Calculated properties

formula & case & functional & remark & solute binding energy relative to a substitutional site in bulk Mo, negative if bound [eV] \\
\hline
Ar at the Σ17 (530)[001] symmetric tilt boundary in bcc Mo & substituting for Mo 1.4 Å from the boundary plane, one solute atom per 0.87 nm² & r²SCAN & this method missed its lab check & -2.03 \\
Ge-segregated Mo(110)/TiN(001) coincidence interface & most stable interstitial site, one solute atom per 0.84 nm², matched at 12:10 surface cells, rotated by 26.2°, TiN strained by -1.9% and -4.1% & r²SCAN & not checked against measurements; an idealized interface, with no sites tried inside the TiN & -1.12 \\